When Ag_Cu (7-fold site) in rhombohedral Bi1 Cu1 Sr1 in R3m, No. 160 (1 out of 8) is calculated with DFT-LDA (remark: doubtful: it includes the strain energy of another functional's geometry), the energy of substitution is -0.10 eV.
When orthorhombic As2 Ge1 Ni5 in Immm, No. 71 is calculated with DFT (PBEsol), the Debye characteristic temperature from elastic data is 384.0 K.
When a neutral Pd-on-Bi antisite in Bi2Pd in Pa-3 (24-atom cell) is calculated with r2SCAN meta-GGA, the N(E) within ~0.4 eV of E_F is 0.482 states/eV per atom.
When Ga_Sc^0 in hexagonal Ga5 Pt1 Sc3 in P-62m, No. 189 (27-atom supercell, referenced to the pure elements) is calculated with HSE06 hybrid DFT (remark: doubtful: it includes the strain energy of another functional's geometry), the E_f is 2.52 eV.
When orthorhombic Co1 Ge2 Hf3 in Pnma, No. 62 is calculated with optB88-vdW (remark: doubtful: it includes the strain energy of another functional's geometry), the ΔE_f is -0.58 eV per atom.
We ran HSE06 hybrid DFT on H_i^0 in monoclinic Al3 In1 P4 in Pm, No. 6 (32-atom supercell, referenced to the pure elements) (remark: doubtful: it includes the strain energy of another functional's geometry) and found that its E_f is 1.95 eV.
We ran HSE12s on the (1 0 0) surface of tetragonal Fe1 Ni2 Rh1 in I4/mmm, No. 139 (film thickness 3.6 Å) (remark: doubtful: it includes the strain energy of another functional's geometry) and found that its surface energy is 1.58 J/m^2.
We ran DFT (PBEsol) on Al_Zn in cubic Rh1 Ru1 Sn1 Zn1 in F-43m, No. 216 (1 out of 8) and found that its energy of substitution is -1.18 eV.
When the (1 0 0) surface of tetragonal N5 Zr4 in I4/m, No. 87 (film thickness 10.8 Å) is calculated with r2SCAN meta-GGA, the surface energy is 1.46 J/m^2.
We ran r2SCAN meta-GGA on a (0001)-oriented slab of Rh3 Ta1 (~11 Å thick, outermost Rh replaced by Co) and found that its vacuum work function is 4.67 eV.
We ran HSE06 hybrid DFT on the (110) surface of SnPtO4 in I41md (6.9 Å film) and found that its calculated band gap is 1.57 eV.
When Ga_Al in tetragonal Al2 Y3 Zn1 in P4/mmm, No. 123 (1 out of 8) is calculated with r2SCAN meta-GGA, the N(E) within ~0.4 eV of E_F is 0.520 states/eV per atom.
We ran DFT (PBEsol) on the (11-20) surface of trigonal Co3 Fe1 Ni2 in P3m1, No. 156 (film thickness 6.1 Å) and found that its surface energy is 2.80 J/m^2.
When the (11-20) surface of trigonal Ga1 H1 P1 Rb1 in P3m1, No. 156 (film thickness 3.9 Å) is calculated with DFT (PBEsol), the surface energy is 0.41 J/m^2.
We ran MS-PBEl on ZrPd6In in P4/mmm and found that its N(E) within ~0.4 eV of E_F is 0.462 states/eV per atom.
When hexagonal Mn1 Pb2 Zr6 in P-62m, No. 189 is calculated with HSE06 hybrid DFT, the ΔE_f is -0.06 eV per atom.